Relaxed structures from a DFT study of an As dangling bond (backed by three Ga) near the interface of HfO2 on GaAs(110)

They can include metastable forms and reference structures, such as a clean host or a free molecule. Learned potentials proposed many of the starting structures, and made any amorphous part.

A reaction's end (As48Ga48H5Hf39O78, charge +1), relaxed in r2SCAN:
218
Lattice="11.3358 0 0 0 12.0234 0 -0.0142 0.5917 27.5038" pbc="T T T"
Ga 8.214 2.272 0.131
As 1.248 0.115 0.297
As 6.902 4.377 0.295
Ga 2.827 2.059 0.431
As 1.306 4.05 0.43
Ga 8.687 10.386 0.484
Ga 8.493 6.18 0.634
As 7.329 8.333 0.65
Ga 2.659 10.163 0.575
As 1.291 8.089 0.716
Ga 2.617 6.033 0.805
Ga 5.837 0.194 2.194
As 9.812 2.182 2.202
Ga 0.014 0.234 2.399
As 4.289 2.127 2.41
Ga 5.649 4.181 2.414
As 4.304 10.25 2.372
Ga 11.296 4.097 2.463
As 4.312 6.214 2.502
Ga 5.691 8.247 2.501
As 9.942 6.151 2.562
As 9.954 10.259 2.553
Ga 11.246 8.209 2.695
As 7.069 0.176 4.346
Ga 8.503 2.162 4.306
As 1.424 0.217 4.422
Ga 2.906 2.166 4.436
As 1.455 4.16 4.407
As 7.072 4.155 4.414
Ga 2.858 10.246 4.4
Ga 2.845 6.194 4.484
Ga 8.461 6.164 4.503
As 1.459 8.215 4.549
As 7.093 8.203 4.496
Ga 8.486 10.228 4.5
As 9.919 2.186 6.338
Ga 0.008 0.192 6.444
Ga 5.675 0.179 6.364
Ga 0.015 4.18 6.392
Ga 5.668 4.175 6.428
As 4.242 10.214 6.428
As 4.262 2.173 6.464
As 4.267 6.188 6.481
As 9.927 6.185 6.462
Ga 0.004 8.199 6.521
Ga 5.658 8.21 6.473
As 9.934 10.204 6.483
Ga 8.501 2.184 8.347
As 1.444 4.191 8.381
As 7.082 4.184 8.426
Ga 2.822 10.215 8.44
As 7.103 12.188 8.358
As 1.395 0.183 8.482
Ga 2.828 2.167 8.455
Ga 2.851 6.196 8.488
Ga 8.496 6.194 8.453
As 1.433 8.188 8.505
As 7.082 8.206 8.47
Ga 8.526 10.191 8.49
As 9.958 2.206 10.334
Ga 5.663 12.191 10.329
Ga 0.041 4.205 10.358
Ga 5.608 4.179 10.392
As 4.226 2.154 10.465
As 4.248 6.212 10.515
As 9.913 6.178 10.451
Ga 0.036 8.149 10.518
Ga 5.641 8.236 10.453
As 4.194 10.217 10.462
As 9.975 10.161 10.502
Ga 0 12.204 10.526
Ga 8.471 2.265 12.243
As 7.258 12.178 12.208
As 1.502 4.169 12.322
As 7.011 4.199 12.39
Ga 8.377 6.225 12.362
Ga 2.869 2.115 12.541
As 7.016 8.237 12.466
Ga 8.568 10.126 12.499
Ga 2.743 10.209 12.485
Ga 2.934 6.159 12.625
As 1.437 8.129 12.559
As 1.348 12.214 12.621
Ga 5.652 12.101 13.928
As 10.025 2.321 14.19
Ga -0.003 4.505 14.156
Ga 5.499 4.16 14.335
As 9.67 6.237 14.415
Ga 11.175 8.202 14.415
As 4.141 10.23 14.423
As 4.274 2.044 14.54
Ga 5.644 8.254 14.514
Ga 11.14 12.211 14.627
As 4.253 6.207 14.748
As 9.783 10.192 14.698
H 7.734 3.654 15.23
H 9.023 2.258 15.337
O 1.179 5.045 15.434
O 6.474 11.729 15.604
O 7.032 4.052 15.773
H 6.568 8.453 15.762
O 0.414 8.023 16.316
O 0.077 0.751 16.518
Hf 4.375 11.938 16.624
Hf 8.433 5.738 16.826
Hf 1.555 6.254 16.832
O 8.696 7.875 17.245
O 8.982 3.83 17.296
O 6.587 6.204 17.416
Hf 10.279 9.084 17.351
Hf 7.238 11.607 17.386
O 3.093 1.212 17.47
O 5.872 1.201 17.513
O 2.744 10.771 17.487
O 3.246 7.499 17.621
O 8.544 1.318 17.717
Hf 10.396 2.362 17.657
Hf 6.924 2.861 17.686
O 2.886 4.943 17.749
O 5.113 3.794 17.77
O 5.384 10.514 17.761
O 8.978 10.648 17.826
O 0.155 5.533 17.996
Hf 4.652 5.951 17.993
Hf 1.305 12.216 18.056
O 1.092 2.494 18.202
Hf 3.216 3.037 18.391
Hf 3.711 9.304 18.474
O 0.079 10.442 18.668
O 8.739 5.984 18.819
Hf 7.409 7.587 18.988
O 10.823 0.963 19.13
O 10.682 7.949 19.059
O 5.304 7.736 19.196
O 7.256 11.787 19.493
Hf 9.333 11.721 19.602
O 7.158 3.216 19.679
O 10.421 3.486 19.668
Hf 10.584 5.941 19.675
O 2.166 9.089 19.862
O 7.714 9.277 19.915
O 1.942 0.692 19.984
O 4.359 2.161 20.027
O 4.95 5.214 19.953
O 2.262 3.752 20.067
O 4.236 10.354 20.217
Hf 0.725 2.419 20.447
Hf 0.18 9.178 20.389
Hf 6.292 10.489 20.676
O 7.244 6.822 20.853
O 8.939 1.268 20.973
Hf 5.535 3.447 21
Hf 8.791 3.412 20.957
O 0.696 6.394 21.049
O 10.137 10.624 21.086
Hf 3.498 0.604 21.249
O 9.429 5.299 21.254
Hf 5.253 6.747 21.299
O 3.293 7.064 21.431
Hf 2.268 5.164 21.578
O 5.431 12.117 21.622
O 10.07 8.053 21.683
Hf 3.146 9.164 21.743
O 5.305 8.797 21.874
O 0.169 1.287 22.09
O 0.877 3.708 22.117
O 7.23 4.341 22.13
O 1.159 8.922 22.236
O 4.138 4.326 22.25
O 7.541 10.862 22.357
O 2.91 1.898 22.572
Hf 8.187 6.266 22.611
O 3.063 11.067 22.561
O 5.928 2.32 22.726
Hf 9.205 9.579 22.747
Hf 9.671 0.889 22.869
O 9.333 2.993 22.866
Hf 0.213 7.26 23.084
O 5.88 6.495 23.206
O 7.752 8.267 23.344
O 1.79 5.896 23.394
Hf 6.258 12.279 23.425
O 10.002 6.064 23.637
Hf 0.932 2.432 23.76
O 10.038 11.143 23.802
Hf 5.805 8.646 23.921
O 3.54 8.812 23.936
Hf 4.231 3.049 23.984
Hf 7.618 3.184 24.043
O 7.917 1.138 24.055
O 10.268 8.608 24.186
O 5.531 10.602 24.297
O 4.583 0.961 24.5
O 7.822 5.331 24.504
O 10.706 1.451 24.619
Hf 3.404 11.39 24.561
O 1.719 12.461 24.657
O 2.424 3.222 24.834
O 4.016 5.039 24.811
O 0.184 4.225 24.896
O 5.932 3.529 25.031
Hf 5.825 5.682 25.235
O 0.889 7.283 25.175
Hf 2.038 5.257 25.307
O 0.972 9.887 25.326
Hf 9.827 5.098 25.404
Hf 11.309 11.677 25.408
O 5.687 7.625 25.574
Hf 2.561 8.542 25.674
O 8.827 3.376 25.798
Hf 10.737 8.587 26.1
O 3.426 10.32 26.311
O 3.119 6.774 26.429
O 9.74 6.804 26.576
O 10.014 10.44 26.603
H 3.872 2.641 26.782
H 6.41 8.902 26.961
As 7.03 0.715 27.494

A reaction's end (As48Ga48H5Hf39O78, charge +1), relaxed in r2SCAN:
218
Lattice="11.3358 0 0 0 12.0234 0 -0.0142 0.5917 27.5038" pbc="T T T"
Ga 8.208 2.267 0.12
As 1.248 0.112 0.303
As 6.896 4.37 0.291
Ga 2.826 2.054 0.434
As 1.309 4.043 0.43
Ga 8.684 10.382 0.478
Ga 8.489 6.171 0.627
As 7.328 8.328 0.647
Ga 2.656 10.158 0.579
As 1.295 8.081 0.723
Ga 2.62 6.024 0.803
Ga 5.834 0.193 2.19
As 9.809 2.181 2.197
Ga 0.011 0.236 2.399
As 4.288 2.125 2.413
Ga 5.65 4.177 2.413
As 4.303 10.248 2.374
Ga 11.294 4.095 2.457
As 4.313 6.21 2.502
Ga 5.688 8.245 2.495
As 9.956 10.258 2.542
As 9.939 6.148 2.558
Ga 11.244 8.206 2.694
As 7.068 0.178 4.34
Ga 8.502 2.163 4.298
As 1.425 0.221 4.423
Ga 2.906 2.17 4.437
As 1.452 4.162 4.404
As 7.071 4.155 4.418
Ga 2.856 10.247 4.4
Ga 2.845 6.193 4.48
Ga 8.459 6.164 4.497
As 1.459 8.214 4.549
As 7.092 8.204 4.487
Ga 8.483 10.229 4.476
As 9.914 2.191 6.332
Ga 0.007 0.201 6.44
Ga 5.673 0.185 6.356
Ga 0.012 4.184 6.387
Ga 5.673 4.179 6.437
As 4.243 10.218 6.426
As 9.938 10.209 6.448
As 4.263 2.179 6.466
As 4.27 6.19 6.477
As 9.923 6.189 6.457
Ga 0.003 8.2 6.518
Ga 5.658 8.213 6.462
Ga 8.498 2.195 8.341
As 1.445 4.199 8.372
As 7.074 4.191 8.448
Ga 8.494 6.197 8.446
Ga 2.821 10.223 8.437
Ga 8.52 10.201 8.43
As 7.095 12.198 8.353
As 1.403 0.195 8.477
Ga 2.832 2.182 8.455
Ga 2.856 6.198 8.482
As 1.441 8.191 8.501
As 7.079 8.213 8.459
As 9.967 2.219 10.321
Ga 5.641 12.211 10.319
Ga 0.062 4.209 10.359
Ga 5.611 4.192 10.435
As 9.926 6.18 10.439
Ga 5.62 8.242 10.432
As 10.011 10.174 10.404
As 4.215 2.172 10.476
As 4.237 6.22 10.518
Ga 0.047 8.144 10.512
As 4.178 10.23 10.468
Ga 0.014 12.232 10.52
Ga 8.48 2.3 12.221
As 7.243 12.22 12.182
As 1.519 4.18 12.332
Ga 8.37 6.225 12.323
Ga 8.498 10.145 12.271
As 7.012 4.208 12.434
As 7.005 8.237 12.43
Ga 2.743 10.222 12.513
Ga 2.915 2.144 12.592
As 1.433 8.134 12.58
As 1.353 12.242 12.644
Ga 2.967 6.156 12.659
Ga 5.692 12.102 13.954
Ga 11.323 4.517 14.142
As 9.971 2.395 14.204
As 9.623 6.219 14.401
Ga 11.182 8.074 14.446
As 4.165 10.237 14.428
As 9.93 10.233 14.359
Ga 5.697 4.174 14.537
Ga 5.66 8.259 14.51
Ga 11.157 0.346 14.644
As 4.353 2.067 14.577
As 4.305 6.201 14.759
H 8.931 2.438 15.3
H 8.789 10.122 15.346
O 1.153 5.129 15.403
O 6.559 11.676 15.586
H 6.64 8.488 15.706
O 7.032 4.144 15.962
O 0.397 8.045 16.321
O 0.081 0.721 16.517
Hf 4.369 11.94 16.628
Hf 8.332 5.636 16.753
Hf 1.585 6.258 16.852
O 8.694 7.909 17.213
O 9.066 3.841 17.327
O 6.539 6.324 17.438
Hf 10.293 9.038 17.419
Hf 7.241 11.636 17.4
O 3.084 1.201 17.477
O 5.859 1.211 17.454
O 2.732 10.764 17.498
Hf 6.931 2.884 17.625
O 8.537 1.335 17.696
Hf 10.39 2.36 17.676
O 2.897 4.925 17.709
O 3.237 7.501 17.655
O 9.02 10.682 17.733
O 5.378 10.531 17.772
O 5.1 3.8 17.852
O 0.23 5.54 18.042
Hf 4.65 5.957 18.026
Hf 1.307 12.211 18.077
O 1.089 2.475 18.205
Hf 3.224 3.03 18.395
Hf 3.715 9.311 18.499
O 0.053 10.432 18.723
O 8.731 5.98 18.758
Hf 7.43 7.589 18.95
O 10.823 0.944 19.138
O 10.656 7.943 19.083
O 5.296 7.782 19.241
O 7.28 11.79 19.495
Hf 9.354 11.679 19.599
O 7.164 3.229 19.662
O 10.431 3.477 19.681
Hf 10.559 5.91 19.663
O 2.161 9.091 19.885
O 7.748 9.305 19.868
O 1.947 0.684 19.994
O 4.357 2.149 20.039
O 4.938 5.242 19.982
O 2.263 3.76 20.057
O 4.228 10.37 20.23
Hf 0.179 9.159 20.433
Hf 0.736 2.416 20.457
Hf 6.304 10.479 20.666
O 7.263 6.843 20.842
Hf 8.782 3.387 20.943
O 8.956 1.245 20.965
Hf 5.54 3.456 20.98
O 0.679 6.397 21.046
O 10.146 10.615 21.116
O 9.414 5.281 21.241
Hf 3.51 0.593 21.251
Hf 5.271 6.793 21.285
O 3.3 7.071 21.452
Hf 2.274 5.172 21.571
O 5.448 12.108 21.613
O 10.066 8.049 21.701
Hf 3.147 9.167 21.763
O 5.312 8.826 21.889
O 0.177 1.281 22.095
O 0.893 3.703 22.119
O 7.228 4.336 22.126
O 4.12 4.295 22.246
O 1.162 8.918 22.267
O 7.542 10.846 22.353
O 2.904 1.878 22.579
Hf 8.184 6.258 22.6
O 3.073 11.066 22.579
O 5.935 2.315 22.712
Hf 9.204 9.573 22.768
Hf 9.677 0.881 22.866
O 9.328 2.979 22.858
Hf 0.209 7.244 23.094
O 5.885 6.499 23.195
O 1.789 5.891 23.392
O 7.753 8.26 23.358
Hf 6.263 12.272 23.419
O 9.999 6.047 23.629
Hf 0.941 2.423 23.762
O 10.036 11.138 23.817
Hf 5.812 8.648 23.934
O 3.547 8.81 23.947
Hf 4.231 3.045 23.969
Hf 7.612 3.177 24.028
O 7.92 1.13 24.052
O 10.266 8.594 24.201
O 5.544 10.602 24.314
O 4.594 0.96 24.496
O 7.821 5.32 24.497
O 10.712 1.445 24.619
Hf 3.415 11.392 24.575
O 1.724 12.452 24.672
O 2.431 3.215 24.84
O 4.016 5.04 24.797
O 0.187 4.219 24.897
O 5.929 3.524 25.023
Hf 5.827 5.676 25.22
O 0.89 7.272 25.182
Hf 2.041 5.251 25.304
O 0.969 9.877 25.337
Hf 9.824 5.087 25.399
Hf 11.31 11.672 25.414
O 5.69 7.615 25.578
Hf 2.561 8.538 25.677
O 8.824 3.367 25.794
Hf 10.738 8.578 26.11
O 3.426 10.314 26.321
O 3.12 6.768 26.431
O 9.739 6.79 26.576
O 10.013 10.432 26.608
H 3.876 2.631 26.79
H 6.408 8.902 26.96
As 7.025 0.71 27.491

A reaction's end (As48Ga48H5Hf39O78, charge +1), relaxed in r2SCAN:
218
Lattice="11.3358 0 0 0 12.0234 0 -0.0142 0.5917 27.5038" pbc="T T T"
As 7.037 0.122 0.01
Ga 8.19 2.283 0.092
As 1.239 0.122 0.307
As 6.888 4.385 0.288
Ga 2.822 2.058 0.439
As 1.322 4.05 0.441
Ga 8.687 10.383 0.477
Ga 8.499 6.169 0.625
Ga 2.643 10.161 0.573
As 1.277 8.091 0.722
As 7.332 8.326 0.652
Ga 2.617 6.043 0.795
Ga 5.846 0.2 2.211
As 9.807 2.192 2.215
Ga 0.014 0.245 2.406
As 4.298 2.134 2.421
Ga 5.663 4.186 2.412
As 4.307 10.256 2.372
Ga 11.308 4.094 2.458
As 4.319 6.222 2.499
Ga 5.701 8.253 2.5
As 9.952 6.153 2.563
As 9.958 10.267 2.558
Ga 11.253 8.214 2.698
Ga 8.528 2.169 4.333
As 1.437 0.231 4.431
As 7.086 0.188 4.37
Ga 2.926 2.174 4.444
As 1.469 4.169 4.411
As 7.086 4.167 4.427
Ga 2.88 10.254 4.402
Ga 2.866 6.198 4.481
Ga 8.484 6.168 4.504
As 7.109 8.214 4.498
Ga 8.506 10.234 4.508
As 1.476 8.226 4.554
Ga 5.712 0.185 6.399
As 9.938 2.201 6.385
Ga 0.048 4.184 6.403
As 4.268 10.229 6.435
Ga 0.042 0.201 6.459
As 4.287 2.184 6.475
Ga 5.701 4.176 6.45
As 4.29 6.2 6.485
As 9.955 6.199 6.465
Ga 0.043 8.205 6.533
Ga 5.69 8.214 6.48
As 9.963 10.219 6.488
As 7.146 0.18 8.396
Ga 8.559 2.186 8.44
As 1.474 4.199 8.389
As 7.119 4.193 8.45
As 1.427 0.2 8.497
Ga 2.876 2.171 8.48
Ga 2.899 6.19 8.508
Ga 8.54 6.191 8.462
As 1.468 8.204 8.523
As 7.127 8.221 8.467
Ga 2.875 10.221 8.462
Ga 8.579 10.196 8.509
Ga 0.094 4.186 10.389
Ga 5.755 12.197 10.411
As 4.292 2.16 10.475
As 9.977 2.22 10.463
Ga 5.697 4.158 10.46
As 4.321 6.216 10.511
As 9.941 6.171 10.458
Ga 0.06 8.128 10.533
Ga 5.709 8.231 10.464
As 4.256 10.232 10.475
As 10.011 10.185 10.517
Ga 0.056 12.217 10.561
As 1.595 4.171 12.3
As 7.331 12.226 12.317
Ga 8.427 6.21 12.4
As 7.082 4.189 12.457
As 1.472 8.077 12.535
As 7.067 8.246 12.47
Ga 8.618 10.124 12.547
Ga 2.743 10.153 12.457
Ga 2.961 2.126 12.577
Ga 8.639 2.293 12.551
Ga 3.032 6.12 12.637
As 1.431 12.226 12.605
Ga 5.622 12.006 13.961
Ga 0.076 4.414 14.159
As 9.733 6.186 14.414
Ga 11.23 8.11 14.421
As 4.092 10.167 14.397
Ga 5.728 4.134 14.534
Ga 5.664 8.242 14.514
As 4.374 2.055 14.552
As 10.066 2.411 14.562
As 9.968 10.172 14.601
Ga 11.205 12.291 14.593
As 4.354 6.173 14.702
O 1.259 5.186 15.327
H 8.399 11.985 15.31
H 8.53 0.663 15.557
H 6.589 8.482 15.742
O 6.26 11.48 15.671
O 7.028 4.152 15.946
O 0.417 8.04 16.312
O 0.14 0.616 16.497
Hf 8.336 5.642 16.749
Hf 4.36 11.856 16.668
Hf 1.551 6.272 16.844
O 8.664 7.901 17.194
Hf 10.244 9.072 17.336
O 5.889 1.228 17.399
O 9.009 3.848 17.381
O 6.522 6.312 17.43
Hf 7.255 11.673 17.373
O 3.102 1.18 17.48
Hf 10.374 2.345 17.517
O 2.721 10.719 17.49
Hf 6.936 2.908 17.628
O 3.227 7.481 17.618
O 8.54 1.349 17.729
O 2.879 4.922 17.69
O 5.084 3.798 17.844
O 8.988 10.68 17.761
O 5.359 10.532 17.911
O 0.16 5.514 17.966
Hf 4.633 5.936 18.022
O 1.073 2.492 18.147
Hf 1.299 12.192 18.064
Hf 3.189 3.024 18.376
Hf 3.678 9.274 18.52
O 0.036 10.44 18.705
O 8.704 5.99 18.76
Hf 7.407 7.594 18.932
O 10.646 7.933 19.037
O 10.818 0.978 19.081
O 5.258 7.777 19.235
O 7.27 11.81 19.454
Hf 10.542 5.899 19.629
Hf 9.358 11.723 19.57
O 7.137 3.243 19.669
O 10.43 3.538 19.702
O 2.126 9.05 19.873
O 7.687 9.299 19.867
O 1.923 0.711 19.989
O 4.324 2.159 20.039
O 2.229 3.771 20.036
O 4.895 5.245 19.983
O 4.142 10.381 20.256
Hf 0.693 2.436 20.41
Hf 0.138 9.151 20.382
Hf 6.246 10.505 20.587
O 7.227 6.844 20.827
O 8.947 1.273 20.948
Hf 8.771 3.415 20.921
Hf 5.512 3.463 20.969
O 0.652 6.395 21.028
O 10.114 10.625 21.085
Hf 3.471 0.599 21.248
O 9.384 5.316 21.228
Hf 5.24 6.813 21.27
O 3.269 7.08 21.458
Hf 2.252 5.174 21.556
O 5.419 12.129 21.576
O 10.028 8.059 21.682
Hf 3.104 9.177 21.765
O 5.278 8.841 21.873
O 0.161 1.296 22.075
O 0.888 3.708 22.114
O 7.203 4.35 22.122
O 4.09 4.293 22.246
O 1.118 8.934 22.248
O 7.504 10.857 22.31
O 2.889 1.877 22.604
Hf 8.161 6.275 22.577
O 3.048 11.078 22.596
O 5.918 2.326 22.707
Hf 9.171 9.597 22.728
Hf 9.663 0.908 22.844
O 9.308 3.001 22.847
Hf 0.18 7.258 23.062
O 5.856 6.515 23.186
O 7.729 8.278 23.337
O 1.76 5.905 23.38
Hf 6.252 12.275 23.376
O 9.976 6.063 23.618
Hf 0.94 2.428 23.739
O 10.014 11.155 23.796
Hf 5.797 8.668 23.908
O 3.525 8.817 23.941
O 7.898 1.141 24.031
Hf 4.21 3.055 23.965
Hf 7.577 3.188 23.995
O 10.229 8.612 24.182
O 5.527 10.619 24.302
O 4.596 0.976 24.498
O 7.799 5.332 24.484
O 10.701 1.462 24.603
Hf 3.413 11.417 24.574
O 1.707 12.458 24.686
O 2.413 3.228 24.848
O 3.991 5.061 24.788
O 0.169 4.237 24.901
O 5.908 3.547 25.019
Hf 5.805 5.701 25.188
O 0.866 7.29 25.17
Hf 2.016 5.267 25.282
O 0.942 9.886 25.337
Hf 9.798 5.097 25.374
Hf 11.282 11.686 25.388
O 5.683 7.64 25.565
Hf 2.539 8.553 25.656
O 8.8 3.376 25.789
Hf 10.715 8.588 26.076
O 3.404 10.325 26.32
O 3.096 6.788 26.428
O 9.728 6.79 26.573
O 9.993 10.448 26.606
H 3.88 2.627 26.807
H 6.409 8.873 26.966

A reaction's end (As48Ga48H5Hf39O78, charge +1), relaxed in r2SCAN:
218
Lattice="11.3358 0 0 0 12.0234 0 -0.0142 0.5917 27.5038" pbc="T T T"
Ga 8.209 2.269 0.121
As 1.26 0.112 0.303
As 6.899 4.376 0.288
Ga 2.845 2.054 0.434
As 1.33 4.043 0.432
Ga 8.695 10.384 0.498
Ga 8.501 6.169 0.636
As 7.344 8.326 0.65
Ga 2.671 10.162 0.583
As 1.308 8.084 0.724
Ga 2.636 6.027 0.808
Ga 5.853 0.189 2.202
As 9.824 2.18 2.192
Ga 0.028 0.234 2.404
As 4.307 2.12 2.415
Ga 5.665 4.176 2.421
As 4.321 10.244 2.374
Ga 11.314 4.09 2.461
As 4.33 6.21 2.506
Ga 5.708 8.242 2.503
As 9.958 6.143 2.559
As 9.973 10.256 2.56
Ga 11.26 8.203 2.703
As 7.091 0.171 4.35
Ga 8.523 2.159 4.3
As 1.445 0.214 4.425
Ga 2.929 2.162 4.444
As 7.09 4.149 4.423
As 1.477 4.154 4.407
Ga 2.878 10.241 4.402
Ga 2.867 6.188 4.491
Ga 8.482 6.156 4.502
As 7.117 8.198 4.492
Ga 8.508 10.223 4.508
As 1.479 8.209 4.555
As 9.942 2.182 6.327
Ga 0.032 0.19 6.447
Ga 5.702 0.173 6.37
Ga 0.041 4.174 6.393
Ga 5.696 4.17 6.449
As 4.269 10.208 6.424
As 4.289 2.168 6.474
As 4.294 6.183 6.487
As 9.952 6.179 6.457
Ga 0.029 8.192 6.53
Ga 5.686 8.205 6.47
As 9.961 10.2 6.488
Ga 8.528 2.181 8.335
As 1.476 4.186 8.379
Ga 8.526 6.185 8.446
Ga 2.848 10.21 8.434
As 7.131 12.183 8.363
Ga 2.861 2.165 8.47
As 7.107 4.178 8.456
Ga 2.884 6.188 8.498
As 1.465 8.181 8.512
As 7.114 8.202 8.463
Ga 8.561 10.187 8.497
As 1.429 12.203 8.48
As 10.004 2.196 10.303
Ga 5.689 12.186 10.334
Ga 0.082 4.197 10.359
As 9.955 6.173 10.434
Ga 5.659 8.234 10.432
As 4.258 2.154 10.487
Ga 5.65 4.173 10.45
As 4.281 6.203 10.529
Ga 0.08 8.139 10.533
As 4.218 10.215 10.452
As 10.02 10.157 10.51
Ga 0.047 12.203 10.529
Ga 8.517 2.256 12.198
As 7.28 12.18 12.208
As 1.543 4.168 12.333
Ga 8.402 6.229 12.319
As 7.076 4.186 12.444
As 7.033 8.233 12.43
Ga 8.578 10.122 12.48
Ga 2.777 10.197 12.482
Ga 2.94 2.138 12.59
As 1.486 8.11 12.582
As 1.41 12.222 12.629
Ga 3.006 6.135 12.665
Ga 5.682 12.109 13.941
As 10.05 2.294 14.144
Ga 0.002 4.534 14.127
As 9.673 6.276 14.366
Ga 11.191 8.216 14.413
As 4.18 10.219 14.412
Ga 5.762 4.146 14.537
Ga 5.688 8.243 14.494
As 4.365 2.071 14.595
Ga 11.166 12.185 14.588
As 9.788 10.192 14.684
As 4.357 6.165 14.777
H 8.91 2.222 15.154
O 1.123 5.071 15.453
O 6.493 11.721 15.614
H 6.667 8.474 15.687
H 9.435 3.752 15.975
O 7.137 4.119 16.066
O 0.376 8.04 16.343
O 0.098 0.68 16.525
Hf 4.347 11.91 16.62
Hf 8.299 5.785 16.7
Hf 1.56 6.284 16.835
O 9.586 4.035 16.9
O 8.63 7.916 17.208
Hf 10.236 9.104 17.339
O 6.49 6.375 17.415
Hf 7.237 11.654 17.392
O 3.053 1.172 17.481
O 5.776 1.178 17.522
O 2.734 10.727 17.48
O 8.476 1.482 17.587
Hf 10.454 2.229 17.591
O 3.233 7.505 17.629
Hf 6.771 2.847 17.66
O 2.862 4.932 17.715
O 5.021 3.808 17.826
O 5.384 10.518 17.785
O 9.007 10.75 17.815
Hf 4.608 5.963 18.003
O 0.314 5.616 18.145
Hf 1.308 12.135 18.094
O 1.064 2.449 18.216
Hf 3.154 3.028 18.388
Hf 3.716 9.293 18.499
O 8.691 5.87 18.67
O 0.1 10.358 18.67
Hf 7.402 7.594 18.952
O 10.775 0.881 19.119
O 10.495 7.953 19.084
O 5.28 7.798 19.245
O 7.245 11.844 19.491
O 7.129 3.23 19.647
O 10.355 3.44 19.617
Hf 10.519 5.958 19.655
Hf 9.295 11.664 19.684
O 7.692 9.331 19.836
O 2.156 9.049 19.874
O 1.902 0.677 20.001
O 4.318 2.17 20.033
O 4.932 5.251 19.969
O 2.211 3.753 20.055
O 4.183 10.391 20.226
Hf 0.67 2.421 20.442
Hf 0.164 9.099 20.39
Hf 6.255 10.505 20.64
O 7.26 6.845 20.823
Hf 8.754 3.392 20.93
O 8.93 1.248 20.994
Hf 5.502 3.473 20.987
O 0.652 6.444 21.036
O 10.159 10.56 21.106
O 9.396 5.277 21.224
Hf 3.472 0.61 21.251
Hf 5.252 6.802 21.276
O 3.285 7.071 21.455
Hf 2.231 5.186 21.555
O 5.414 12.127 21.605
O 10.012 8.019 21.726
Hf 3.116 9.175 21.761
O 5.291 8.841 21.872
O 0.144 1.293 22.093
O 0.84 3.716 22.1
O 7.2 4.355 22.109
O 4.08 4.304 22.235
O 1.131 8.921 22.25
O 7.537 10.868 22.315
O 2.873 1.895 22.583
Hf 8.182 6.278 22.593
O 3.048 11.075 22.576
O 5.911 2.332 22.709
Hf 9.193 9.578 22.773
Hf 9.653 0.909 22.905
O 9.302 3.003 22.856
Hf 0.189 7.257 23.1
O 5.869 6.516 23.185
O 1.756 5.885 23.38
O 7.733 8.277 23.354
Hf 6.244 12.285 23.405
O 9.985 6.046 23.627
Hf 0.924 2.442 23.753
O 10.018 11.153 23.822
Hf 5.789 8.657 23.922
O 3.529 8.818 23.938
Hf 4.208 3.058 23.969
Hf 7.585 3.201 24.022
O 7.89 1.15 24.058
O 10.253 8.605 24.212
O 5.532 10.614 24.293
O 4.579 0.971 24.486
O 7.799 5.339 24.488
O 10.704 1.463 24.63
Hf 3.399 11.402 24.57
O 1.712 12.464 24.667
O 2.411 3.229 24.839
O 3.997 5.057 24.781
O 0.17 4.23 24.901
O 5.905 3.542 25.022
Hf 5.807 5.693 25.219
O 0.889 7.282 25.18
Hf 2.026 5.265 25.303
O 0.967 9.888 25.335
Hf 9.805 5.092 25.397
Hf 11.308 11.68 25.42
O 5.671 7.634 25.572
Hf 2.56 8.547 25.683
O 8.801 3.376 25.781
Hf 10.739 8.585 26.121
O 3.43 10.323 26.313
O 3.121 6.773 26.427
O 9.745 6.792 26.576
O 10.022 10.44 26.619
H 3.883 2.63 26.779
H 6.427 8.899 26.96
As 7.036 0.706 27.499
